Calculated properties

According to GGA-PBEsol, InGaAlP3 [Imm2, No. 44] has a heat of formation of -0.38 eV atom⁻¹.
At the GGA-PBE level, olivine LiFeAsO4 [Pnma] (remark: not the ground state) shows a heat of formation of -1.39 eV atom⁻¹.
According to PET-OMat-S (machine-learned potential), a sheet of CeTe3 [Cmcm, No. 63] (1L nanosheet) (remark: doubtful: it includes the strain energy of another functional's geometry) has a heat of formation of -0.98 eV atom⁻¹.
At the PBE+D3(BJ) level, Zr2TiSnN4Cl4 [Fmm2, No. 42] shows a heat of formation of -1.36 eV atom⁻¹.
According to GGA-PBE, a sheet of SnPt2Se6 has a heat of formation of -0.38 eV atom⁻¹.
According to GGA-PBEsol, Pt3PdGeSi3 [Pm, No. 6] has a heat of formation of -0.67 eV atom⁻¹.
According to r2SCAN meta-GGA, NbWSe4 [C2/m, No. 12] (remark: doubtful: it includes the strain energy of another functional's geometry) has a heat of formation of -0.76 eV atom⁻¹.
According to r2SCAN meta-GGA, NaYSeS [Cm] has a heat of formation of -2.08 eV atom⁻¹.